r2SCAN+D4 predicts that CdBiO2Cl in P4mm has a density of 6.42 g/cm³ and an energy above competing phases of 32 meV/atom.
r2SCAN+rVV10 gives CdBaSiTe4 in Ama2 a density of 5.21 g/cm³, an energy above competing phases of 88 meV/atom and a cohesive energy of 3.36 eV/atom.
r2SCAN meta-GGA predicts that ZnCd2CuS4 in I-42m has a density of 4.60 g/cm³, an energy above competing phases of 83 meV/atom and a cohesive energy of 3.06 eV/atom.
r2SCAN meta-GGA gives Ga5ZnZr2 in I4/mmm a density of 7.39 g/cm³, an energy above competing phases of 18 meV/atom, a cohesive energy of 3.89 eV/atom and a states at Fermi level of 0.28 per eV per atom.
r2SCAN+rVV10 gives Cd3Se2S in Cc a density of 5.36 g/cm³, an energy above competing phases of 3 meV/atom and a cohesive energy of 2.82 eV/atom.
r2SCAN meta-GGA predicts that Sc2AgZn in P4/mmm has a density of 5.70 g/cm³, an energy above competing phases of -1 meV/atom, a cohesive energy of 3.44 eV/atom and a states at Fermi level of 0.65 per eV per atom.
r2SCAN meta-GGA predicts that Zn18ScThLa16Si18 in P-6 has a density of 5.78 g/cm³, an energy above competing phases of 18 meV/atom, a cohesive energy of 4.10 eV/atom and a states at Fermi level of 0.54 per eV per atom.
r2SCAN meta-GGA gives Pt2Fe17 in Fmmm a density of 9.44 g/cm³, an energy above competing phases of 118 meV/atom, a cohesive energy of 4.77 eV/atom and a states at Fermi level of 0.72 per eV per atom.